compound; case; theory; remark; result
4-atom molybdenum cluster adsorbed on the α-cristobalite SiO₂(101) surface bearing 2.4 trimethylsiloxy and 2.4 OH groups per nm²; lowest form found, unreacted with the surface; PBEsol; "the same calculation in r2SCAN+rVV10 missed its lab check; may include a change of the surface itself; an atom lies within the surface; rests on an intact structure that is metastable against reacting with the surface"; "E_form per atom (vs. bulk metal) 3.61 eV; Eb = (E_slab + n E_atom − E_cluster/slab)/n 3.51 eV; E_frag (2 + 2 atoms, fragments adsorbed) 3.26 eV"
2-atom Pd cluster adsorbed on Si(111) whose top Si atoms each carry one CH₃; lowest form found, unreacted with the surface; PBEsol; "the same calculation in r2SCAN+rVV10 missed its lab check; an atom lies within the surface; a lower flat form between the capping groups may have been missed; a much lower form may have been missed; rests on an intact structure that is metastable against reacting with the surface; a lower structure may have been missed; a cluster reacted with the surface in this method; the heaped form may be barely stable, or a saddle"; "E_form per atom (vs. bulk metal) 2.33 eV; Eb = (E_slab + n E_atom − E_cluster/slab)/n 2.12 eV"
Cu_6 cluster on the bare TiN(111) surface with Ti as the outermost layer; lowest form found, unreacted with the surface; PBEsol; "the same calculation in r2SCAN+rVV10 missed its lab check; a larger cell may hold a lower, longer shape; the slab's magnetism may be an artefact"; "E_form per atom (vs. bulk metal) -0.06 eV; Eb = (E_slab + n E_atom − E_cluster/slab)/n 4.13 eV; E_frag (4 + 2 atoms, fragments adsorbed) 0.56 eV; E_frag (3 + 3 atoms, fragments adsorbed) 0.51 eV"
Co_3 supported on non-terminated Ge(100) with a p(2×2) buckled-dimer structure; lowest form found, including any reaction with the surface; r2SCAN+rVV10; "this method missed its lab check; may include a change of the surface itself; an atom lies within the surface; it reacts with the surface, and a lower structure may well be missing; the reference is hcp Co, though this method puts fcc lower"; E_form per atom (vs. bulk metal) 0.93 eV
Cu_4 cluster on the clean InP(110) surface; lowest form found, unreacted with the surface; r2SCAN+rVV10; "this method missed its lab check; an atom lies within the surface; rests on an intact structure that is metastable against reacting with the surface"; "E_form per atom (vs. bulk metal) 0.85 eV; Eb = (E_slab + n E_atom − E_cluster/slab)/n 3.29 eV; E_frag (2 + 2 atoms, fragments adsorbed) 0.35 eV"
a 3-atom Ir cluster on a free monolayer of MoS2, with one top S in 16 missing; lowest form found, unreacted with the surface; PBEsol; the same calculation in r2SCAN+rVV10 missed its lab check; "E_form per atom (vs. bulk metal) 2.13 eV; Eb = (E_slab + n E_atom − E_cluster/slab)/n 6.25 eV"
Co_6 cluster on a 1T-HfS₂ monolayer; lowest form found, unreacted with the surface; r2SCAN+rVV10; "this method missed its lab check; a larger cell may hold a lower, longer shape; rests on an intact structure that is metastable against reacting with the surface; the reference is hcp Co, though this method puts fcc lower"; E_form per atom (vs. bulk metal) 1.54 eV
Ru_2 cluster on the clean distorted cubic TaN(100) surface; lowest form found, unreacted with the surface; PBEsol; "the same calculation in r2SCAN+rVV10 missed its lab check; a soft, vacancy-free slab, unlike the real crystal"; "E_form per atom (vs. bulk metal) 2.03 eV; Eb = (E_slab + n E_atom − E_cluster/slab)/n 5.74 eV"
Pd 5-atom cluster on the bare (001) face of tetragonal W₂N (β-Mo₂N-type); lowest form found, unreacted with the surface; r2SCAN+rVV10; "this method missed its lab check; the slab's magnetism may be an artefact; this method wrongly makes the bulk metal magnetic; the surface is metastable, as it has a lower form"; E_form per atom (vs. bulk metal) -0.38 eV
a 5-atom Rh cluster on bare monoclinic HfO2(-111); lowest form found, unreacted with the surface; PBEsol; the same calculation in r2SCAN+rVV10 missed its lab check; "E_form per atom (vs. bulk metal) 2.03 eV; Eb = (E_slab + n E_atom − E_cluster/slab)/n 4.64 eV; E_frag (3 + 2 atoms, fragments adsorbed) 2.67 eV"
a 5-atom Ru cluster on hydroxylated α-Al2O3(0001), with 15.3 bridging OH per nm²; lowest form found, unreacted with the surface; rev-vdW-DF2; the same calculation in r2SCAN+rVV10 missed its lab check; "E_form per atom (vs. bulk metal) 3.18 eV; Eb = (E_slab + n E_atom − E_cluster/slab)/n 3.98 eV; E_frag (3 + 2 atoms, fragments adsorbed) 5.04 eV"
W cluster of 4 atoms on β-Si₃N₄(101̄0) carrying 4.5 NH₂/nm² and 4.5 NH/nm²; lowest form found, unreacted with the surface; PBEsol; "the same calculation in r2SCAN+rVV10 missed its lab check; rests on an intact structure that is metastable against reacting with the surface"; "E_form per atom (vs. bulk metal) 3.86 eV; Eb = (E_slab + n E_atom − E_cluster/slab)/n 5.28 eV; E_frag (2 + 2 atoms, fragments adsorbed) 5.56 eV"
Pd cluster with 4 atoms on Cu(100); lowest form found, unreacted with the surface; r2SCAN+rVV10; "this method missed its lab check; a larger cell may hold a lower, longer shape; this method wrongly makes the bulk metal magnetic"; E_form per atom (vs. bulk metal) 0.21 eV
3-atom Au cluster on Ru(0001), with a full layer of H in fcc hollows; lowest form found, unreacted with the surface; RPBE; the same calculation in r2SCAN+rVV10 missed its lab check; "E_form per atom (vs. bulk metal) 0.63 eV; Eb = (E_slab + n E_atom − E_cluster/slab)/n 1.83 eV"
Pd cluster with 5 atoms on W(110); lowest form found, unreacted with the surface; RPBE; "the same calculation in r2SCAN+rVV10 missed its lab check; this method wrongly makes the bulk metal magnetic"; E_form per atom (vs. bulk metal) -0.92 eV
2-atom Rh cluster on bare C54-TiSi2(001); lowest form found, including any reaction with the surface; RPBE; "the same calculation in r2SCAN+rVV10 missed its lab check; it reacts with the surface, and a lower structure may well be missing; the thin slab distorts; the surface is metastable, as it has a lower form"; "E_form per atom (vs. bulk metal) -0.77 eV; Eb = (E_slab + n E_atom − E_cluster/slab)/n 5.76 eV"
Ir cluster with 5 atoms on Ti(0001); lowest form found, unreacted with the surface; PBEsol; "the same calculation in r2SCAN+rVV10 missed its lab check; a larger cell may hold a lower, longer shape; the program warned about an electronic state; the slab's magnetism may be an artefact"; "E_form per atom (vs. bulk metal) -0.80 eV; Eb = (E_slab + n E_atom − E_cluster/slab)/n 9.18 eV; E_frag (3 + 2 atoms, fragments adsorbed) 0.15 eV"